Calculated properties

## GaAlSb2 (space group Pmn21)
PET-OMat-S (machine-learned potential) results
ΔH_f: -0.14 eV per atom

## cubic Pb4IrCo3Nb4 (space group P-43m)
HISS results
computed E_g: 0.93 eV

## cubic GaSc3O (space group Pm-3m), neutral Ga_{Sc} center, supercell of 40 atoms
v2-sregTM results
mean density of states in a window of roughly ±0.4 eV centred on E_F: 0.630 states/eV per atom

## cubic PdMoTi2 (space group Fm-3m)
EAM (force field) results
mean atomic volume: 16.9 Å³ per atom

## stannite SnCdCu2Te4, Ca_{Cd} center, 1 of 4 replaced
HSE06 results
remark: doubtful: the k-mesh, or the interpolation on it, may be too coarse
a: 6.364 Å
lattice parameter c: 12.27 Å

## Ca2Pd3Sb4 (space group I4/mmm), neutral Sb vacancy (next to 2 Pd), 36-atom cell, from the pure elements
r²SCAN+SOC results
remark: doubtful: it includes the strain energy of another functional's geometry
ΔE_f: 0.99 eV

## orthorhombic Mg6ZnBeS8 (space group Amm2)
LDA results
average electron effective mass: 0.24 m_e

## Sr2LaNbN4 (space group Pmn21), neutral La interstitial, 32-atom cell
r2SCAN results
maximum host-atom displacement Δr_max: 0.587 Å

## VPd (space group P4/mmm), (110) surface, 3.8 Å film
PBEsol results
average nearest-neighbor distance ⟨d_NN⟩: 2.477 Å
film thickness measured between the outermost atomic centers: 1.829 Å
shortest interatomic distance d_min: 2.400 Å

## CsK2InCl6 (space group R3), neutral In interstitial, 40-atom cell
LDA results
remark: doubtful: the run may have ended in a false, metastable or unconverged electronic or spin state
net spin magnetization integrated over the cell: 0.000 μB
highest spin moment of any atom: 0.000 μB

## tetragonal InRb2Br5 (space group P4/mmm)
r2SCAN results
average electron effective mass: 0.49 m_e

## tetragonal MnK2Cl4Br2 (space group I4/mmm), (101)-oriented surface, 22.6 Å thick
PBEsol results
γ_surf: 0.07 J m-2